When ordered Mg0.75Zn0.25O in P4/mmm is calculated with r²SCAN+rVV10 (remark: doubtful: it includes the strain energy of another functional's geometry), the relative energy vs. the C2/m polymorph is 1.94 meV/atom.